Computed values

amorphous InGaZnO4 bearing 6.9 OH groups per square nanometer, surface Ga atom (bonded to 4 O, and to O of the adsorbate; 2.6 Å below the adsorbate-free surface's top heavy atom) beside intact adsorbed H2O, coverage = 0.86/nm2 | r²SCAN ΔSCF on r²SCAN+rVV10 geometries (remark: its lab check passed, but had no case like this; one small patch, and a learned potential made the glass; the surface is metastable, as it has a lower form) | Ga 2p3/2 CLS relative to the substrate component: 0.51 eV | ΔBE_initial(Ga 2p3/2) vs. substrate peak: 0.13 eV | final-state component of the Ga 2p3/2 CLS (referenced to the substrate line): 0.38 eV